DFT results

cubic Y2O3 [Ia-3], Hf on Y's site next to interstitial H, charge -1, spin 1/2, on the Y site with 6 O at a mean 2.28 Å, about C1 symmetry, nucleus: Y with 6 O at 2.27 to 2.36 Å, 3.81 Å from the atom with the most spin by r2SCAN on HSE06 geometries (remark: hardly checked against measurements for such a metal; the orbital term is left out, and may be large; the isotropic part lacks core polarization) -> isotropic ⁸⁹Y hyperfine coupling a -28.7 MHz, axial ⁸⁹Y hyperfine coupling b (A∥ = a + 2b) -1.43 MHz